Compound; Space group; Theory; Remark; Result
LaNi6Ga6; Immm; r2SCAN; -; "mean Bader effective charge QB of La 1.38 e; mean Bader effective charge QB of Ni -0.34 e; mean Bader effective charge QB of Ga 0.11 e"
V4Cr2C3S3; C2/c; r2SCAN; -; magnetic moment per atom 0.0 μ_B/atom
KAuP2; C2/c; r2SCAN shifted to the HSE06 gap; -; "refractive index along the b axis at 589 nm 2.64; refractive index (589 nm, 24° from c) 3.07; RI at 589 nm (vibration direction 58° from a) 3.64"
Pm2TbHoN4; P2/m; HSE06; 4f levels left out; calculated bandgap energy 0.7 eV